DFT results

| Compound | Symmetry | System | Method | Result |
|---|---|---|---|---|
| Hf5Zn4Al | P4/mmm | - | HSE12s+SOC | calculated band-gap energy 0.00 eV |
| Pd6PbSb | C2/m | C2/m order | MACE-MPA-0 (machine-learned potential) | cell volume per atom 17.2 Å3/atom |